Relaxed structures from a DFT study of V on Si's site at the threading edge (a-type) dislocation in SiC (P63mc)

They can include metastable forms and reference structures, such as a clean host or a free molecule. Learned potentials proposed many of the starting structures, and made any amorphous part.

The defect in the dipole's cell (C240Si239V, net moment 1 μB), relaxed in r2SCAN:
480
Lattice="13.9724 -16.1839 0.0157 16.7774 16.1839 -0.0009 0 0 10.0766" pbc="T T T"
Si 19.753 -5.746 0.015
Si 3.01 -3.268 0.005
Si 8.911 -3.332 0.008
Si 11.863 -3.2 0.008
Si 18.048 -3.048 0.012
Si 9.963 -0.526 0.008
Si 12.985 -0.449 0.006
Si 26.482 -0.41 0.015
Si 23.312 -0.3 0.03
Si 4.045 2.11 0.01
Si 7.655 2.095 0.023
Si 9.013 4.91 0.001
Si 4.812 -0.77 0.075
Si 7.122 -0.804 0.111
Si 19.181 -0.255 0.061
C 5.962 -3.47 1.85
C 16.854 2.403 1.843
C 19.709 2.613 1.818
C 14.833 -13.966 1.901
C 10.418 -11.256 1.891
C 13.489 -11.276 1.9
C 16.624 -11.311 1.909
C 8.996 -8.595 1.883
C 12.036 -8.607 1.894
C 15.117 -8.587 1.903
C 18.234 -8.566 1.91
C 21.333 -8.542 1.911
C 7.486 -6.009 1.876
C 10.508 -5.965 1.887
C 13.536 -5.904 1.898
C 16.625 -5.84 1.905
C 22.893 -5.753 1.908
C 19.762 -5.73 1.916
C 8.917 -3.369 1.884
C 3.024 -3.261 1.887
C 11.864 -3.227 1.897
C 14.902 -3.164 1.899
C 18.039 -3.05 1.912
C 24.602 -3.078 1.906
C 21.369 -2.93 1.907
C 7.312 -0.767 1.934
C 4.682 -0.678 1.926
C 1.831 -0.492 1.876
C 10.05 -0.549 1.887
C 12.996 -0.459 1.892
C 16.02 -0.387 1.898
C 26.498 -0.417 1.907
C 29.575 -0.445 1.901
C 23.362 -0.319 1.928
C 19.023 -0.127 1.913
C 4.098 2.101 1.897
C 7.505 2.056 1.904
C 10.784 2.21 1.893
C 28.497 2.247 1.895
C 13.891 2.297 1.879
C 25.467 2.297 1.887
C 22.58 2.493 1.858
C 5.818 4.815 1.895
C 8.979 4.884 1.901
C 12.105 4.973 1.889
C 15.158 5.039 1.875
C 24.189 5.028 1.876
C 18.144 5.125 1.862
C 21.178 5.145 1.872
C 10.468 7.673 1.893
C 13.561 7.7 1.885
C 16.606 7.726 1.877
C 19.649 7.699 1.875
C 22.724 7.652 1.875
C 21.201 10.22 1.873
C 18.176 10.336 1.881
C 12.051 10.389 1.889
C 15.134 10.382 1.884
C 16.814 13.034 1.886
C 13.756 13.063 1.888
Si 13.196 -14.861 2.529
Si 11.911 -12.164 2.527
Si 15.011 -12.184 2.526
Si 10.496 -9.494 2.526
Si 13.564 -9.494 2.528
Si 16.669 -9.492 2.529
Si 19.789 -9.51 2.528
Si 9.003 -6.859 2.523
Si 5.949 -6.816 2.52
Si 12.034 -6.838 2.526
Si 15.099 -6.782 2.529
Si 18.215 -6.713 2.532
Si 21.324 -6.682 2.535
Si 7.46 -4.293 2.515
Si 4.452 -4.246 2.514
Si 10.432 -4.214 2.522
Si 13.425 -4.115 2.527
Si 16.523 -4.024 2.533
Si 26.132 -4.006 2.534
Si 19.716 -3.857 2.549
Si 22.963 -3.931 2.544
Si 5.986 -1.768 2.51
Si 8.743 -1.625 2.52
Si 3.193 -1.499 2.533
Si 11.593 -1.44 2.522
Si 14.595 -1.373 2.525
Si 24.868 -1.308 2.547
Si 27.981 -1.347 2.534
Si 5.701 0.985 2.473
Si 9.294 1.171 2.506
Si 2.361 1.257 2.507
Si 12.454 1.316 2.513
Si 15.489 1.388 2.511
Si 23.903 1.444 2.542
Si 26.904 1.354 2.531
Si 18.392 1.559 2.498
Si 4.205 3.916 2.503
Si 7.421 3.893 2.501
Si 10.598 4.015 2.51
Si 13.687 4.086 2.51
Si 25.638 4.069 2.524
Si 16.697 4.161 2.503
Si 22.65 4.238 2.525
Si 19.663 4.316 2.512
Si 8.93 6.72 2.517
Si 12.036 6.776 2.515
Si 15.1 6.811 2.513
Si 24.23 6.765 2.521
Si 18.122 6.854 2.514
Si 21.18 6.857 2.519
Si 19.665 9.421 2.518
Si 10.478 9.494 2.519
Si 13.585 9.485 2.516
Si 16.637 9.478 2.517
Si 18.267 12.084 2.52
Si 15.253 12.151 2.518
Si 17.054 14.807 2.517
Si 17.714 -1.251 2.551
Si 21.087 1.84 2.626
Si 21.753 -1.209 2.657
C 5.966 -1.857 4.327
C 13.244 -14.866 4.428
C 11.932 -12.172 4.423
C 15.03 -12.187 4.426
C 10.504 -9.505 4.417
C 13.573 -9.5 4.424
C 16.676 -9.495 4.431
C 19.792 -9.523 4.437
C 9.004 -6.874 4.406
C 12.034 -6.85 4.418
C 5.946 -6.826 4.4
C 15.099 -6.786 4.429
C 18.219 -6.719 4.439
C 21.328 -6.691 4.441
C 4.446 -4.273 4.386
C 7.461 -4.324 4.391
C 10.428 -4.241 4.406
C 13.406 -4.13 4.422
C 16.513 -4.023 4.436
C 26.151 -4.011 4.436
C 8.77 -1.702 4.401
C 3.236 -1.52 4.408
C 11.554 -1.466 4.417
C 14.557 -1.389 4.419
C 28.031 -1.356 4.428
C 24.909 -1.309 4.431
C 17.689 -1.237 4.427
C 5.645 1.061 4.416
C 9.268 1.172 4.422
C 2.399 1.262 4.417
C 12.398 1.304 4.417
C 26.951 1.343 4.423
C 15.427 1.371 4.407
C 23.944 1.418 4.418
C 18.332 1.571 4.356
C 21.075 1.629 4.379
C 4.209 3.925 4.413
C 7.412 3.866 4.415
C 10.583 4.003 4.414
C 13.666 4.071 4.41
C 25.651 4.054 4.418
C 16.68 4.151 4.4
C 22.651 4.2 4.401
C 19.657 4.303 4.388
C 8.924 6.706 4.42
C 12.031 6.765 4.415
C 15.095 6.803 4.407
C 18.117 6.848 4.397
C 21.178 6.847 4.396
C 24.231 6.753 4.406
C 19.663 9.411 4.396
C 10.482 9.483 4.423
C 13.592 9.479 4.414
C 16.643 9.472 4.404
C 15.276 12.143 4.41
C 18.285 12.075 4.4
C 17.105 14.793 4.412
C 22.967 -3.939 4.453
C 19.733 -3.847 4.453
C 21.693 -1.168 4.469
V 19.427 -0.182 4.87
Si 14.866 -13.971 5.049
Si 10.432 -11.265 5.047
Si 13.504 -11.283 5.046
Si 16.631 -11.315 5.042
Si 8.997 -8.606 5.043
Si 12.04 -8.616 5.045
Si 15.119 -8.592 5.046
Si 18.235 -8.575 5.049
Si 7.483 -6.027 5.041
Si 10.502 -5.982 5.044
Si 13.527 -5.912 5.046
Si 5.959 -3.516 5.045
Si 8.907 -3.423 5.048
Si 3.049 -3.276 5.034
Si 11.836 -3.242 5.043
Si 14.871 -3.165 5.045
Si 4.798 -0.694 5.001
Si 12.939 -0.473 5.044
Si 15.994 -0.393 5.032
Si 26.564 -0.423 5.05
Si 23.42 -0.333 5.037
Si 7.501 2.014 5.04
Si 4.101 2.114 5.024
Si 10.762 2.203 5.037
Si 13.859 2.277 5.036
Si 16.833 2.374 5.032
Si 22.563 2.445 5.037
Si 19.682 2.566 5.018
Si 5.819 4.802 5.032
Si 8.972 4.86 5.028
Si 12.097 4.958 5.031
Si 15.149 5.024 5.031
Si 24.187 5.015 5.043
Si 18.138 5.112 5.031
Si 21.17 5.124 5.029
Si 22.718 7.641 5.039
Si 10.471 7.657 5.034
Si 13.564 7.69 5.034
Si 16.608 7.718 5.033
Si 19.647 7.689 5.033
Si 21.199 10.206 5.038
Si 18.186 10.328 5.034
Si 12.065 10.38 5.037
Si 15.148 10.375 5.036
Si 16.847 13.025 5.036
Si 13.79 13.057 5.037
Si 21.333 -8.556 5.05
Si 16.62 -5.841 5.051
Si 22.904 -5.769 5.056
Si 19.762 -5.742 5.053
Si 24.631 -3.083 5.058
Si 18.024 -3.027 5.06
Si 21.397 -2.947 5.074
Si 7.285 -1.027 5.099
Si 9.982 -0.565 5.063
Si 1.91 -0.501 5.057
Si 29.64 -0.452 5.055
Si 28.535 2.238 5.05
Si 25.498 2.284 5.053
C 14.856 -13.968 6.943
C 10.431 -11.251 6.932
C 13.497 -11.273 6.936
C 16.623 -11.309 6.938
C 9.004 -8.579 6.923
C 12.038 -8.599 6.932
C 15.116 -8.587 6.939
C 18.235 -8.58 6.947
C 21.334 -8.553 6.949
C 7.487 -5.996 6.916
C 10.499 -5.947 6.926
C 13.526 -5.898 6.936
C 16.62 -5.849 6.947
C 5.957 -3.496 6.906
C 8.878 -3.35 6.914
C 3.042 -3.274 6.904
C 11.826 -3.22 6.928
C 14.875 -3.166 6.937
C 5.138 -0.781 6.876
C 6.781 -0.807 6.888
C 9.822 -0.551 6.94
C 2.031 -0.507 6.939
C 12.895 -0.469 6.932
C 29.666 -0.451 6.942
C 15.946 -0.418 6.92
C 26.58 -0.423 6.94
C 18.979 -0.347 6.85
C 23.524 -0.343 6.916
C 4.102 2.115 6.927
C 7.589 2.088 6.937
C 10.804 2.225 6.933
C 28.528 2.244 6.939
C 13.886 2.289 6.927
C 25.504 2.296 6.937
C 16.876 2.356 6.918
C 22.619 2.547 6.894
C 19.737 2.589 6.885
C 5.83 4.794 6.933
C 8.997 4.897 6.924
C 12.113 4.981 6.924
C 15.167 5.032 6.918
C 18.155 5.126 6.908
C 24.2 5.055 6.92
C 21.178 5.18 6.896
C 10.471 7.678 6.93
C 13.567 7.705 6.924
C 16.612 7.732 6.916
C 19.646 7.717 6.909
C 22.723 7.675 6.914
C 21.198 10.228 6.911
C 18.181 10.343 6.914
C 12.053 10.396 6.931
C 15.144 10.389 6.923
C 16.844 13.036 6.919
C 13.773 13.067 6.926
C 19.755 -5.749 6.953
C 22.882 -5.744 6.956
C 18.016 -3.076 6.955
C 24.593 -3.068 6.954
C 21.318 -2.896 6.973
Si 4.583 -2.489 7.545
Si 17.352 0.578 7.529
Si 20.107 0.896 7.517
Si 18.247 3.393 7.545
Si 21.186 3.486 7.541
Si 13.346 -13.051 7.569
Si 16.515 -13.111 7.571
Si 11.984 -10.37 7.566
Si 15.078 -10.39 7.567
Si 18.226 -10.434 7.569
Si 8.958 -10.313 7.564
Si 7.489 -7.71 7.562
Si 10.521 -7.703 7.565
Si 13.567 -7.69 7.566
Si 16.662 -7.67 7.568
Si 19.777 -7.616 7.571
Si 5.959 -5.179 7.562
Si 8.967 -5.095 7.567
Si 11.973 -5.004 7.564
Si 15.03 -4.963 7.566
Si 18.139 -4.887 7.569
Si 24.487 -4.87 7.571
Si 21.314 -4.785 7.577
Si 7.349 -2.546 7.569
Si 10.257 -2.331 7.564
Si 13.272 -2.258 7.561
Si 16.348 -2.198 7.562
Si 26.246 -2.196 7.57
Si 19.525 -2.071 7.563
Si 23.063 -2.09 7.574
Si 3.756 0.341 7.566
Si 8.1 0.336 7.586
Si 0.553 0.445 7.561
Si 11.253 0.449 7.567
Si 14.327 0.508 7.559
Si 25.135 0.529 7.569
Si 28.194 0.476 7.571
Si 22.319 0.854 7.552
Si 5.839 2.925 7.57
Si 9.132 3.088 7.558
Si 12.29 3.188 7.556
Si 27.06 3.169 7.569
Si 15.33 3.251 7.552
Si 24.118 3.325 7.558
Si 7.39 5.769 7.555
Si 10.524 5.857 7.553
Si 13.617 5.915 7.552
Si 16.639 5.979 7.551
Si 19.654 6.001 7.552
Si 22.711 5.962 7.558
Si 21.188 8.516 7.556
Si 8.906 8.589 7.557
Si 12.021 8.595 7.554
Si 15.096 8.616 7.554
Si 18.14 8.599 7.553
Si 19.728 11.165 7.555
Si 13.631 11.287 7.555
Si 16.702 11.267 7.554
Si 18.422 13.904 7.555
Si 15.375 13.96 7.554
C 8.947 -10.308 9.447
C 7.492 -7.694 9.441
C 5.963 -5.148 9.434
C 8.984 -5.078 9.449
C 4.526 -2.475 9.429
C 7.406 -2.505 9.434
C 3.565 0.368 9.435
C 8.297 0.374 9.442
C 17.476 0.602 9.435
C 20.41 0.897 9.418
C 22.032 0.86 9.435
C 15.369 3.275 9.433
C 24.087 3.327 9.433
C 18.291 3.401 9.409
C 21.198 3.536 9.406
C 13.629 5.93 9.447
C 16.652 5.987 9.435
C 19.66 6.019 9.431
C 22.716 5.98 9.435
C 21.193 8.529 9.438
C 15.093 8.625 9.446
C 18.137 8.608 9.441
C 19.714 11.171 9.444
C 16.685 11.277 9.448
C 18.372 13.915 9.446
C 15.327 13.968 9.449
C 14.426 -15.727 9.461
C 16.484 -13.102 9.474
C 13.308 -13.041 9.465
C 11.969 -10.362 9.459
C 15.066 -10.383 9.469
C 18.226 -10.434 9.476
C 10.522 -7.695 9.452
C 13.568 -7.68 9.463
C 16.666 -7.664 9.471
C 19.776 -7.605 9.478
C 22.877 -7.586 9.476
C 11.989 -4.989 9.459
C 15.047 -4.952 9.465
C 18.154 -4.875 9.474
C 24.472 -4.861 9.472
C 21.313 -4.78 9.484
C 10.307 -2.308 9.453
C 13.321 -2.242 9.459
C 16.399 -2.186 9.467
C 26.199 -2.189 9.47
C 19.588 -2.061 9.493
C 23.014 -2.089 9.48
C 11.361 0.472 9.45
C 14.414 0.527 9.453
C 25.007 0.542 9.472
C 28.109 0.485 9.465
C 5.842 2.884 9.467
C 9.164 3.106 9.465
C 12.328 3.207 9.453
C 27.021 3.18 9.456
C 7.39 5.773 9.462
C 10.534 5.87 9.458
C 12.018 8.605 9.453
C 13.612 11.296 9.451
Si 16.937 2.376 10.05
Si 19.809 2.579 10.038
Si 14.805 -13.963 10.088
Si 13.476 -11.266 10.086
Si 16.607 -11.304 10.089
Si 10.411 -11.24 10.084
Si 8.996 -8.571 10.081
Si 12.033 -8.59 10.084
Si 15.111 -8.579 10.086
Si 18.232 -8.574 10.087
Si 21.333 -8.545 10.089
Si 7.487 -5.974 10.08
Si 10.507 -5.939 10.082
Si 13.537 -5.885 10.084
Si 16.627 -5.835 10.086
Si 22.881 -5.741 10.085
Si 5.958 -3.432 10.064
Si 14.911 -3.146 10.084
Si 24.567 -3.055 10.085
Si 21.313 -2.913 10.077
Si 1.901 -0.496 10.069
Si 16.051 -0.388 10.083
Si 29.584 -0.443 10.089
Si 10.861 2.238 10.079
Si 13.947 2.305 10.071
Si 25.447 2.31 10.082
Si 28.477 2.252 10.086
Si 22.556 2.539 10.061
Si 5.829 4.793 10.072
Si 12.134 4.993 10.073
Si 15.187 5.044 10.066
Si 18.178 5.127 10.064
Si 24.181 5.056 10.075
Si 21.182 5.199 10.077
Si 10.477 7.686 10.073
Si 13.571 7.713 10.071
Si 16.616 7.735 10.071
Si 19.649 7.729 10.075
Si 22.727 7.686 10.077
Si 21.202 10.248 10.077
Si 18.171 10.347 10.075
Si 12.044 10.404 10.072
Si 15.133 10.395 10.073
Si 16.809 13.046 10.076
Si 13.74 13.077 10.074

The defect in the dipole's cell (C240Si239V, net moment 1 μB), relaxed in r2SCAN:
480
Lattice="13.9724 -16.1839 0.0157 16.7774 16.1839 -0.0009 0 0 10.0766" pbc="T T T"
Si 14.811 -13.961 0.015
Si 13.481 -11.264 0.013
Si 10.417 -11.238 0.016
Si 8.998 -8.57 0.011
Si 7.486 -5.976 0.008
Si 3.009 -3.269 0.008
Si 8.906 -3.333 0.009
Si 24.576 -3.056 0.016
Si 9.95 -0.525 0.005
Si 26.499 -0.405 0.024
Si 29.593 -0.44 0.018
Si 19.173 -0.25 0.015
Si 4.047 2.11 0.012
Si 7.648 2.097 0.022
Si 25.461 2.315 0.022
Si 28.486 2.256 0.017
Si 22.568 2.566 0.044
Si 24.188 5.059 0.014
Si 21.186 5.198 0.011
Si 22.728 7.684 0.008
Si 21.202 10.246 0.004
Si 18.172 10.346 0.002
Si 16.81 13.047 0.004
Si 13.744 13.079 0.002
Si 4.809 -0.772 0.078
Si 7.116 -0.804 0.112
Si 23.357 -0.308 0.079
C 18.975 -0.117 1.844
C 16.85 2.406 1.847
C 19.722 2.596 1.812
C 14.842 -13.965 1.904
C 10.426 -11.252 1.899
C 13.495 -11.274 1.903
C 16.627 -11.31 1.909
C 9 -8.593 1.89
C 12.039 -8.606 1.896
C 15.118 -8.587 1.901
C 18.235 -8.564 1.905
C 21.333 -8.543 1.908
C 7.486 -6.01 1.88
C 10.507 -5.964 1.889
C 13.534 -5.904 1.894
C 16.623 -5.841 1.895
C 22.901 -5.764 1.906
C 19.764 -5.728 1.908
C 5.96 -3.472 1.852
C 8.912 -3.368 1.885
C 3.025 -3.263 1.89
C 11.857 -3.225 1.894
C 14.892 -3.164 1.89
C 18.032 -3.051 1.89
C 24.616 -3.083 1.913
C 21.388 -2.95 1.892
C 7.304 -0.764 1.936
C 4.68 -0.679 1.928
C 1.837 -0.492 1.879
C 10.037 -0.547 1.884
C 12.974 -0.457 1.884
C 15.985 -0.39 1.88
C 26.533 -0.414 1.912
C 29.59 -0.444 1.904
C 23.448 -0.32 1.945
C 4.103 2.1 1.898
C 7.502 2.056 1.903
C 10.775 2.211 1.889
C 13.88 2.299 1.874
C 25.487 2.304 1.901
C 28.511 2.251 1.902
C 22.605 2.51 1.9
C 5.818 4.815 1.893
C 8.976 4.884 1.899
C 12.102 4.972 1.887
C 15.154 5.04 1.874
C 24.197 5.033 1.892
C 18.147 5.12 1.863
C 21.186 5.139 1.884
C 22.725 7.65 1.884
C 10.47 7.668 1.891
C 13.562 7.699 1.885
C 16.608 7.724 1.879
C 19.651 7.695 1.88
C 21.202 10.217 1.877
C 18.178 10.333 1.884
C 12.056 10.384 1.89
C 15.137 10.38 1.886
C 16.818 13.033 1.89
C 13.764 13.063 1.893
Si 13.207 -14.859 2.534
Si 11.918 -12.162 2.534
Si 15.016 -12.183 2.528
Si 10.5 -9.492 2.531
Si 13.566 -9.493 2.529
Si 16.671 -9.492 2.527
Si 19.789 -9.51 2.525
Si 9.003 -6.859 2.527
Si 5.949 -6.819 2.526
Si 12.033 -6.838 2.526
Si 15.099 -6.783 2.523
Si 18.218 -6.711 2.524
Si 21.328 -6.683 2.53
Si 7.457 -4.295 2.518
Si 4.451 -4.249 2.518
Si 10.426 -4.214 2.522
Si 13.417 -4.118 2.52
Si 16.518 -4.029 2.517
Si 26.14 -4.011 2.539
Si 22.973 -3.943 2.55
Si 19.729 -3.848 2.535
Si 5.982 -1.771 2.512
Si 8.733 -1.625 2.52
Si 3.193 -1.502 2.536
Si 11.575 -1.44 2.516
Si 14.566 -1.375 2.503
Si 28.004 -1.346 2.541
Si 17.691 -1.246 2.471
Si 5.704 0.981 2.473
Si 9.283 1.172 2.502
Si 2.367 1.257 2.509
Si 12.439 1.318 2.505
Si 15.475 1.391 2.493
Si 26.922 1.357 2.542
Si 18.397 1.536 2.453
Si 4.207 3.916 2.502
Si 7.419 3.894 2.5
Si 10.592 4.016 2.507
Si 13.681 4.09 2.506
Si 25.647 4.072 2.537
Si 16.695 4.166 2.498
Si 19.671 4.304 2.508
Si 8.929 6.72 2.515
Si 12.035 6.775 2.514
Si 15.099 6.813 2.513
Si 24.235 6.767 2.532
Si 18.125 6.851 2.515
Si 21.182 6.851 2.528
Si 19.666 9.418 2.523
Si 10.483 9.487 2.519
Si 13.587 9.484 2.518
Si 16.639 9.476 2.52
Si 15.257 12.15 2.522
Si 18.269 12.082 2.524
Si 17.063 14.807 2.521
Si 24.921 -1.312 2.565
Si 23.929 1.449 2.563
Si 21.106 1.823 2.642
Si 22.664 4.242 2.56
Si 21.891 -1.263 2.662
C 5.96 -1.861 4.329
C 13.255 -14.864 4.433
C 11.94 -12.17 4.429
C 15.034 -12.186 4.428
C 10.507 -9.503 4.422
C 13.574 -9.5 4.425
C 16.677 -9.494 4.429
C 19.791 -9.524 4.434
C 9.004 -6.872 4.411
C 12.031 -6.851 4.417
C 5.945 -6.83 4.406
C 15.094 -6.791 4.424
C 18.218 -6.718 4.431
C 21.329 -6.696 4.437
C 4.445 -4.277 4.39
C 7.457 -4.327 4.394
C 10.421 -4.241 4.405
C 13.395 -4.134 4.415
C 16.499 -4.04 4.422
C 26.164 -4.02 4.44
C 19.736 -3.837 4.439
C 8.758 -1.702 4.401
C 3.236 -1.524 4.411
C 11.53 -1.469 4.41
C 14.507 -1.403 4.401
C 28.06 -1.356 4.435
C 17.609 -1.302 4.369
C 21.969 -1.295 4.407
C 24.987 -1.315 4.439
C 5.652 1.059 4.417
C 9.258 1.173 4.42
C 2.405 1.261 4.42
C 12.383 1.307 4.411
C 26.969 1.347 4.434
C 15.407 1.381 4.398
C 23.968 1.416 4.436
C 18.305 1.58 4.367
C 21.109 1.678 4.381
C 4.211 3.924 4.412
C 7.409 3.866 4.414
C 10.577 4.004 4.411
C 13.66 4.075 4.406
C 25.66 4.058 4.431
C 16.672 4.164 4.396
C 22.67 4.21 4.431
C 19.65 4.295 4.384
C 8.923 6.704 4.418
C 12.032 6.762 4.414
C 15.094 6.805 4.407
C 18.117 6.848 4.398
C 21.177 6.839 4.405
C 24.237 6.758 4.417
C 19.663 9.407 4.401
C 10.491 9.468 4.422
C 13.596 9.475 4.415
C 16.645 9.471 4.407
C 15.283 12.141 4.414
C 18.287 12.072 4.403
C 17.116 14.792 4.416
C 22.987 -3.983 4.457
Si 13.508 -11.282 5.049
Si 16.633 -11.315 5.042
Si 12.041 -8.616 5.048
Si 15.119 -8.594 5.044
Si 18.236 -8.575 5.044
Si 21.332 -8.556 5.047
Si 7.481 -6.03 5.046
Si 10.5 -5.982 5.046
Si 13.523 -5.916 5.042
Si 16.614 -5.851 5.041
Si 19.765 -5.74 5.042
Si 5.955 -3.519 5.048
Si 8.9 -3.424 5.049
Si 3.049 -3.278 5.037
Si 11.826 -3.243 5.04
Si 14.859 -3.179 5.036
Si 18.011 -3.068 5.036
Si 4.793 -0.698 5.004
Si 12.899 -0.469 5.04
Si 15.872 -0.377 5.031
Si 23.484 -0.352 5.035
Si 7.492 2.014 5.038
Si 4.103 2.113 5.025
Si 10.746 2.206 5.034
Si 13.833 2.287 5.032
Si 16.79 2.414 5.032
Si 19.717 2.567 5.011
Si 5.817 4.803 5.03
Si 8.966 4.861 5.026
Si 12.09 4.96 5.03
Si 15.139 5.034 5.03
Si 18.14 5.116 5.032
Si 21.175 5.115 5.04
Si 22.719 7.636 5.046
Si 10.473 7.652 5.033
Si 13.562 7.691 5.034
Si 16.608 7.72 5.035
Si 19.649 7.686 5.039
Si 21.198 10.202 5.043
Si 18.187 10.326 5.037
Si 12.069 10.376 5.039
Si 15.151 10.374 5.038
Si 16.851 13.025 5.04
Si 13.798 13.058 5.04
Si 14.872 -13.971 5.052
Si 10.438 -11.263 5.055
Si 9 -8.604 5.051
Si 22.915 -5.787 5.055
Si 24.645 -3.086 5.058
Si 21.443 -2.947 5.062
Si 7.274 -1.026 5.1
Si 9.963 -0.564 5.061
Si 1.914 -0.502 5.06
Si 29.654 -0.452 5.06
Si 26.595 -0.425 5.059
Si 18.677 -0.054 5.074
Si 28.545 2.24 5.057
Si 25.511 2.285 5.066
Si 22.579 2.437 5.065
Si 24.198 5.02 5.061
C 14.861 -13.966 6.946
C 13.502 -11.27 6.939
C 16.625 -11.308 6.938
C 10.437 -11.246 6.94
C 9.005 -8.58 6.93
C 12.04 -8.596 6.935
C 15.117 -8.585 6.938
C 18.234 -8.578 6.943
C 21.333 -8.554 6.946
C 7.486 -5.999 6.92
C 10.497 -5.947 6.927
C 13.524 -5.897 6.932
C 16.618 -5.846 6.938
C 19.754 -5.748 6.942
C 5.955 -3.498 6.909
C 8.873 -3.352 6.915
C 3.041 -3.276 6.907
C 11.819 -3.22 6.924
C 14.867 -3.163 6.926
C 18.013 -3.065 6.931
C 5.133 -0.783 6.877
C 6.774 -0.808 6.89
C 9.807 -0.55 6.938
C 2.034 -0.507 6.942
C 12.871 -0.466 6.925
C 15.909 -0.406 6.911
C 23.569 -0.372 6.896
C 29.674 -0.448 6.948
C 18.933 -0.302 6.864
C 4.104 2.115 6.928
C 7.582 2.088 6.935
C 10.792 2.227 6.93
C 28.536 2.249 6.946
C 13.869 2.296 6.922
C 16.851 2.377 6.912
C 22.608 2.525 6.921
C 19.711 2.617 6.87
C 5.828 4.795 6.932
C 8.992 4.897 6.921
C 12.107 4.983 6.922
C 15.158 5.04 6.917
C 18.147 5.136 6.908
C 24.203 5.051 6.938
C 21.175 5.173 6.909
C 10.47 7.676 6.929
C 13.565 7.706 6.925
C 16.609 7.736 6.918
C 19.645 7.715 6.914
C 22.723 7.67 6.921
C 21.197 10.225 6.915
C 18.181 10.342 6.917
C 12.054 10.394 6.933
C 15.143 10.39 6.925
C 16.845 13.036 6.923
C 13.774 13.07 6.93
C 22.884 -5.752 6.956
C 24.594 -3.073 6.957
C 21.318 -2.902 6.962
C 26.591 -0.414 6.951
C 25.513 2.305 6.951
Si 20.123 0.928 7.414
Si 4.58 -2.491 7.548
Si 19.535 -2.075 7.539
Si 18.231 3.409 7.543
Si 21.188 3.466 7.545
Si 16.517 -13.11 7.572
Si 13.351 -13.048 7.574
Si 11.988 -10.368 7.571
Si 15.08 -10.389 7.567
Si 18.226 -10.432 7.567
Si 8.961 -10.316 7.576
Si 7.489 -7.713 7.568
Si 10.522 -7.704 7.568
Si 13.568 -7.689 7.565
Si 16.663 -7.67 7.564
Si 19.776 -7.615 7.565
Si 5.958 -5.181 7.566
Si 8.964 -5.097 7.569
Si 11.97 -5.005 7.562
Si 15.027 -4.964 7.559
Si 18.14 -4.886 7.557
Si 24.486 -4.872 7.572
Si 21.315 -4.789 7.569
Si 7.344 -2.547 7.571
Si 10.249 -2.331 7.563
Si 13.261 -2.256 7.556
Si 16.338 -2.197 7.551
Si 26.247 -2.188 7.574
Si 23.06 -2.087 7.573
Si 3.755 0.341 7.568
Si 8.089 0.337 7.586
Si 0.557 0.447 7.565
Si 11.232 0.452 7.565
Si 14.289 0.518 7.558
Si 25.137 0.544 7.58
Si 28.202 0.481 7.579
Si 17.278 0.622 7.558
Si 5.836 2.926 7.569
Si 9.122 3.09 7.555
Si 12.273 3.193 7.554
Si 27.066 3.174 7.578
Si 15.307 3.267 7.553
Si 24.11 3.312 7.577
Si 7.386 5.771 7.552
Si 10.518 5.859 7.552
Si 13.609 5.921 7.552
Si 16.633 5.987 7.553
Si 19.655 5.999 7.559
Si 22.711 5.956 7.568
Si 21.188 8.513 7.562
Si 8.905 8.588 7.556
Si 12.019 8.596 7.555
Si 15.093 8.62 7.556
Si 18.14 8.599 7.557
Si 19.728 11.163 7.558
Si 13.63 11.29 7.558
Si 16.702 11.268 7.557
Si 18.422 13.904 7.558
Si 15.377 13.963 7.558
V 22.316 0.764 7.779
C 7.493 -7.695 9.447
C 5.963 -5.15 9.437
C 4.524 -2.476 9.431
C 7.402 -2.504 9.436
C 3.567 0.369 9.437
C 8.289 0.375 9.441
C 11.346 0.474 9.446
C 14.392 0.534 9.445
C 17.447 0.616 9.422
C 20.462 0.884 9.36
C 15.358 3.28 9.433
C 18.289 3.4 9.406
C 21.205 3.535 9.417
C 13.624 5.932 9.446
C 16.65 5.987 9.436
C 19.661 6.017 9.438
C 22.72 5.978 9.445
C 21.194 8.526 9.444
C 15.092 8.625 9.448
C 18.137 8.606 9.444
C 19.715 11.169 9.448
C 18.373 13.916 9.449
C 14.433 -15.724 9.465
C 16.489 -13.1 9.475
C 13.316 -13.038 9.469
C 11.975 -10.359 9.463
C 15.07 -10.381 9.469
C 18.227 -10.432 9.473
C 8.953 -10.306 9.457
C 10.524 -7.694 9.456
C 13.569 -7.678 9.462
C 16.667 -7.662 9.466
C 19.776 -7.603 9.472
C 22.877 -7.589 9.475
C 8.982 -5.078 9.451
C 11.987 -4.987 9.457
C 15.045 -4.949 9.458
C 18.153 -4.872 9.46
C 24.474 -4.861 9.473
C 21.316 -4.782 9.474
C 10.301 -2.306 9.452
C 13.313 -2.238 9.453
C 16.39 -2.179 9.452
C 26.205 -2.185 9.476
C 19.583 -2.056 9.461
C 23.022 -2.083 9.487
C 28.122 0.49 9.471
C 25.023 0.55 9.487
C 5.841 2.885 9.467
C 9.157 3.107 9.463
C 12.317 3.209 9.45
C 27.031 3.185 9.465
C 24.095 3.329 9.456
C 7.388 5.773 9.46
C 10.53 5.87 9.456
C 12.017 8.605 9.454
C 13.614 11.297 9.454
C 16.686 11.276 9.451
C 15.331 13.97 9.454
C 22.01 0.85 9.674
Si 16.927 2.387 10.05
Si 19.817 2.575 10.023
Si 16.61 -11.302 10.089
Si 12.035 -8.589 10.086
Si 15.113 -8.578 10.084
Si 18.234 -8.572 10.083
Si 21.333 -8.544 10.086
Si 10.506 -5.939 10.084
Si 13.535 -5.885 10.08
Si 16.628 -5.834 10.077
Si 19.756 -5.743 10.084
Si 22.884 -5.743 10.085
Si 5.956 -3.434 10.067
Si 11.856 -3.2 10.082
Si 14.904 -3.145 10.074
Si 18.047 -3.047 10.068
Si 21.323 -2.916 10.072
Si 1.904 -0.496 10.072
Si 12.965 -0.446 10.075
Si 16.027 -0.382 10.071
Si 10.849 2.241 10.075
Si 13.932 2.311 10.066
Si 5.828 4.795 10.07
Si 9.008 4.911 10.076
Si 12.128 4.996 10.071
Si 15.181 5.05 10.066
Si 18.179 5.127 10.066
Si 10.476 7.686 10.072
Si 13.569 7.715 10.072
Si 16.616 7.735 10.074
Si 19.651 7.728 10.08
Si 12.045 10.405 10.074
Si 15.133 10.396 10.076
